Computed values

a free-standing (100) film of 3 cation layers cut from tetragonal (P42/nmc) HfO2, indexed on a 3.6 × 3.6 × 5.2 Å cell, bare; one-shot HSE06 on r²SCAN+rVV10 orbitals and geometries (remark: not checked against measurements; the film left that phase as it relaxed, and what it became depends on the search); slab energy in excess of the bulk crystal divided by the total area of both surfaces: 1.385 J/m²; energy difference E − E_m (m: bulk monoclinic P21/c phase): 1214.9 meV per cation
freestanding (011)-oriented ZrO2 thin film 8 cation layers thick, cut from the ferroelectric orthorhombic Pca2_1 phase, polar axis along c, bare slab, optimized in-plane lattice constants, areas and face labels from the as-cut cell and its polarization; r²SCAN+rVV10 (remark: not checked against measurements; the film left that phase as it relaxed, and what it became depends on the search); slab energy in excess of the bulk crystal divided by the total area of both surfaces: 1.270 J/m²; energy difference E − E_m (m: bulk monoclinic P21/c phase): 409.5 meV per cation; difference in vacuum energy level, positively poled face minus negatively poled face: 0.00 eV
freestanding (111)-oriented Hf0.5Zr0.5O2 thin film 2 cation layers thick, cut from the ferroelectric orthorhombic Pca2_1 phase, polar axis along c, alternating Hf and Zr planes, 4 H2O adsorbed per 45 Å² surface cell on each side; LDA on r²SCAN+rVV10 geometries (remark: not checked against measurements; includes the effect of the field from its faces' net charge); slab energy in excess of the bulk crystal and free H2O at 0 K, divided by the total area of both surfaces: -0.679 J/m²; E_form from bulk monoclinic P21/c and free molecular H2O at 0 K: -437.6 meV per cation